{"formula": "Zr3O", "sg": "R-3c", "case": "W at the Zr position, 16.7% W doping", "xc": "HSE06", "N(E) within ~0.4 eV of E_F [states/eV per atom]": 0.487}
{"formula": "Zr5AlC2", "sg": "P-6m2", "xc": "PBEsol", "N(E) within ~0.4 eV of E_F [states/eV per atom]": 0.589}
{"formula": "CaInGe", "sg": "P6_3/mmc", "case": "neutral In vacancy, 36-site supercell", "xc": "LDA", "N(E) within ~0.4 eV of E_F [states/eV per atom]": 0.238}
{"formula": "TaNbMo2", "sg": "P4/mmm", "case": "W substituting for Mo, 6.25% W", "xc": "r2SCAN", "N(E) within ~0.4 eV of E_F [states/eV per atom]": 0.681}
{"formula": "B19 VPt", "xc": "MS0", "N(E) within ~0.4 eV of E_F [states/eV per atom]": 0.967}
{"formula": "SrAgCuSi2", "sg": "I-4m2", "case": "Cd at the Ag position, 1 of 5 replaced", "xc": "LDA", "N(E) within ~0.4 eV of E_F [states/eV per atom]": 0.304}
{"formula": "Ti2ZrMoSe6S2", "sg": "C2", "xc": "rVV10", "N(E) within ~0.4 eV of E_F [states/eV per atom]": 0.456, "degree of spin polarisation around E_F [%]": 23.01, "maximum spin magnetic moment on a single atom [μ_B]": 1.155, "mixing energy relative to Ti2ZrMoSe8 and Ti2ZrMoS8 in the C2/m structure [meV per atom]": 1.455}
{"formula": "RhCo3N", "sg": "Pm-3m", "case": "neutral N vacancy, 40-site supercell", "xc": "PBEsol", "N(E) within ~0.4 eV of E_F [states/eV per atom]": 1.210, "degree of spin polarisation around E_F [%]": -46.14, "maximum spin magnetic moment on a single atom [μ_B]": 1.781}
{"formula": "A15 Nb3In", "xc": "r²SCAN+SOC", "N(E) within ~0.4 eV of E_F [states/eV per atom]": 1.251}
{"formula": "Pt2Ni3Sn4", "sg": "P3m1", "case": "neutral Ni-on-Pt antisite (8-fold site), 36-atom cell", "xc": "HISS", "N(E) within ~0.4 eV of E_F [states/eV per atom]": 0.310}
{"formula": "Cs2AgPbCl6", "sg": "I4/m", "case": "neutral antisite Ag on the Cl sublattice, 40-site supercell", "xc": "MS-PBEl", "N(E) within ~0.4 eV of E_F [states/eV per atom]": 0.155}
{"formula": "Y4AsSe3", "sg": "I4/mmm", "case": "La at the Y position (next to 2 As and 4 Se), 1 of 16 replaced", "xc": "r2SCAN", "N(E) within ~0.4 eV of E_F [states/eV per atom]": 0.415}
{"formula": "ZrTaO4", "sg": "P-1", "xc": "HSE06", "N(E) within ~0.4 eV of E_F [states/eV per atom]": 0.393}
{"formula": "Ag3CuCo2Sn2", "sg": "R-3m", "case": "neutral antisite Cu on the Co sublattice, 32-site supercell", "xc": "HSE06", "N(E) within ~0.4 eV of E_F [states/eV per atom]": 0.239, "degree of spin polarisation around E_F [%]": -17.33}
{"formula": "Mg2Au", "sg": "Pnma", "case": "neutral Au-on-Mg antisite (site 2 of 2), 24-atom cell", "xc": "PBEsol", "N(E) within ~0.4 eV of E_F [states/eV per atom]": 0.331}
{"formula": "VTa2NbC4", "sg": "R3m", "case": "neutral vanadium vacancy, 32-site supercell", "xc": "TM", "N(E) within ~0.4 eV of E_F [states/eV per atom]": 0.344}